Within r2SCAN+rVV10, the etch step (*NH)2(*O)SiF + HF(g) + HF(g) → (*NH)(*O)SiF2···*NH2 + HF(g) (HF adding across the Si-N back bond, with a second HF as the proton's relay; NH in place of two of the site's O neighbours) on OH-terminated α-cristobalite SiO$_2$(101) (4.9 single silanols/nm²) (cell area 1.63 nm²) (remark: not checked against measurements) is found to have a total adsorption energy of both molecules before reaction, negative if bound of -1.14 eV, a reaction energy from the separated reactants to the separated products of -0.39 eV, a minimum ΔE$_{rxn}$ over the sites sampled (separated reactants → separated products) of -0.61 eV and a reaction energy to the adsorbed products, referenced to the separated reactants, excluding desorption of -1.07 eV.